1. a-InGaZnO4 at a low density of 5.24 g/cm³, O atom (bonded to 1 Ga and 3 Zn at 1.85 to 2.43 Å), quenched structure 3, no defects: HSE06 on r2SCAN geometries (remark: such values missed their lab check; a learned potential made the glass) ¹⁷O quadrupolar coupling constant C_Q 4.19 MHz